Calculated properties

HSE06 predicts that vacancy-compensated Ca-doped Pca2₁ Hf<sub>0.5</sub>Zr<sub>0.5</sub>O<sub>2</sub>, Ca on 6.25% of cation sites and vacancies on 3.12% of O sites (stress-free, one quasi-random Hf15Zr15Ca2O62 cell) (remark: not checked against measurements) has a theoretical band-gap energy (counting any defect levels) of 5.15 eV.

r2SCAN gives an O atom (bonded to 2 In and 1 Zn; 3.72 Å from the defect) at an O vacancy holding two H (charge +2; as one H on metal and a hydroxyl; the missing O was bonded to 3 In; nearest metals In at 2.0 Å, In at 2.1 Å, In at 2.3 Å, Zn at 3.1 Å and In at 3.2 Å) in InGaZnO<sub>4</sub> in the amorphous state (remark: such values missed their lab check; a learned potential made the glass) a NQCC C_Q for ¹⁷O of 3.25 MHz and a quadrupolar asymmetry parameter η<sub>Q</sub> of 0.18.

r2SCAN ΔSCF on r2SCAN+rVV10 geometries predicts that an N atom (in a molecule with no bond to the surface; bonded to H and 2 C; accepting an H bond from O) of intact adsorbed HNMe2 on amorphous SiO2 with 4.1 OH per nm² (coverage 0.69 per nm²) (remark: its lab check passed, but had no case like this; one small patch, and a learned potential made the glass; the surface is metastable, as it has a lower form; at best metastable, as a reacted form is lower) has a N 1s core-level binding energy (CLBE, from the surface's pre-adsorption vacuum level, aligned to one measured peak) of 405.87 eV.

harmonic transition-state theory on r2SCAN+rVV10//rev-vdW-DF2 predicts that the reaction O2* → 2 O* on Ru(0001) precovered with 1.3 chd per nm² (1.59 nm² cell, chd: 1,3-cyclohexadiene) (remark: the same calculation in rev-vdW-DF2 missed its lab check on clean surfaces' barriers; the search may have missed a lower arrangement of the layer; the saddle is mainly another motion than the bond's breaking) has a log10 of the reverse rate constant in s⁻¹ at 300 °C, per site at unit coverages of -22.0.